Simulation summary

| Compound | Symmetry | System | Functional | Result |
|---|---|---|---|---|
| Ga5 N2 P3 | Imm2, no. 44 | (100) face, 3.6-Å-thick slab | MACE-MPA-0 (machine-learned potential) | surface energy γ 0.51 J/m^2 |
| iridium rhodium germanide (IrRhGe<sub>4</sub>) | I4<sub>1</sub>/amd, no. 141 | (110) face, 8.3-Å-thick slab | DFT-LDA | computed bandgap 0.00 eV |
| Hf<sub>3</sub>Ru<sub>4</sub>Fe intermetallic | P4/mmm, no. 123 | - | PBEsol+DMFT | max. long-lived d moment (PM state) 2.993 μ_B; highest instantaneous on-site magnetic moment of the d electrons 3.139 μ_B |
| Mo<sub>6</sub>CoRh intermetallic | Pm-3, no. 200 | - | GGA-PBEsol | B<sub>0</sub> 278 GPa |